In-Au-Ni-Sn compound InAuNiSn (space group P3m1, No. 156) | r2SCAN meta-GGA | formation energy from the elements: -0.21 eV/atom
ordered Al<sub>0.5</sub>In<sub>0.5</sub>VO<sub>4</sub> (space group C2/m, No. 12) | DFT (PBEsol) | formation energy from the elements: -2.41 eV/atom
ordered Hf<sub>1.5</sub>Zr<sub>0.5</sub>NbN<sub>3</sub> (space group P-6m2, No. 187) | rVV10 | formation energy from the elements: -1.54 eV/atom
lanthanum niobium sulfide (LaNbS<sub>4</sub>) (space group I4<sub>1</sub>/a, No. 88) | r2SCAN meta-GGA | formation energy from the elements: -1.60 eV/atom
vanadium titanium tungsten sulfide (V<sub>2</sub>TiWS<sub>8</sub>) (space group Pmm2, No. 25) | r2SCAN meta-GGA (remark: doubtful: it includes the strain energy of another functional's geometry) | formation energy from the elements: -1.07 eV/atom
NaRbK<sub>2</sub>OI<sub>2</sub> (space group I4mm, No. 107) | r2SCAN+D3(BJ) | formation energy from the elements: -1.60 eV/atom
Ti-Cr compound TiCr<sub>3</sub> (space group Immm, No. 71) | DFT-LDA (remark: doubtful: it includes the strain energy of another functional's geometry) | formation energy from the elements: 0.02 eV/atom
BaCaAgBi (space group F-43m) | r2SCAN meta-GGA | formation energy from the elements: -0.69 eV/atom
manganese tungsten silicide (Mn<sub>3</sub>W<sub>3</sub>Si<sub>2</sub>) (space group R32, No. 155) | MACE-MPA-0 (machine-learned potential) | formation energy from the elements: -0.19 eV/atom
vanadium tantalum oxide (VTaO<sub>4</sub>) (space group I4<sub>1</sub>md, No. 109) | optB86b-vdW (remark: doubtful: it includes the strain energy of another functional's geometry) | formation energy from the elements: -2.82 eV/atom
Ru-Ga compound Ru<sub>3</sub>Ga (space group Fm-3m, No. 225) | RPA@PBEsol (remark: doubtful: it includes the strain energy of another functional's geometry) | formation energy from the elements: 0.07 eV/atom
ordered In<sub>0.5</sub>Ga<sub>0.5</sub> (space group Fd-3m, No. 227) | r2SCAN meta-GGA | formation energy from the elements: 0.16 eV/atom
B<sub>5</sub>PAs<sub>2</sub>Sb<sub>2</sub> (space group Imm2, No. 44) | PET-OMat-S (machine-learned potential) | formation energy from the elements: 0.16 eV/atom
Fe-Pb compound FePb<sub>2</sub> (space group P4<sub>2</sub>/mnm, No. 136) | r2SCAN meta-GGA (remark: not the ground state) | formation energy from the elements: 0.41 eV/atom
BiZnAsO (space group R-3m) | DFT (PBEsol) | formation energy from the elements: -0.54 eV/atom
LiZnPO4 (space group I-4) | HSE06 hybrid DFT | formation energy from the elements: -2.26 eV/atom
TaTi<sub>3</sub>S<sub>4</sub>Se<sub>4</sub> (space group P3m1, No. 156) | rVV10 | formation energy from the elements: -1.06 eV/atom
GdNbO4 (space group I41/amd) | DFT (PBEsol) | formation energy from the elements: -3.10 eV/atom
ordered InP<sub>0.6</sub>Sb<sub>0.4</sub> (space group I-4m2, No. 119) | PET-OMAD-S (machine-learned potential) | formation energy from the elements: -0.11 eV/atom
Mg-La-Cd compound MgLaCd<sub>2</sub> (space group Fm-3m, No. 225) | DFT (PBEsol) | formation energy from the elements: -0.34 eV/atom
Al4S4IClBr2 (space group P1) | r2SCAN+D3(BJ) | formation energy from the elements: -1.36 eV/atom
lithium zinc phosphide (space group P4/nmm, No. 129) | r2SCAN meta-GGA | formation energy from the elements: -0.57 eV/atom
In<sub>5</sub>N<sub>2</sub>As<sub>2</sub>Sb (space group R3m, No. 160) | DFT-LDA (remark: doubtful: it includes the strain energy of another functional's geometry) | formation energy from the elements: 0.10 eV/atom
LiNbOsSn (space group F-43m) | rev-vdW-DF2 | formation energy from the elements: -0.19 eV/atom